DFT results

Calculations on Ca2Rh [I4/mmm] with SevenNet-0 (machine-learned potential) (remark: doubtful: it relaxed to a cell whose proportions differ from the given one's by over 8%) yield a lowest zone-center optical phonon frequency (negative if imaginary) of 113.6 cm-1. With HSE06, we obtain for Ta3ZrW2 [P4/mmm] (+2% uniaxial strain along [001]) a lowest zone-center optical phonon frequency (negative if imaginary) of 46.54 cm-1.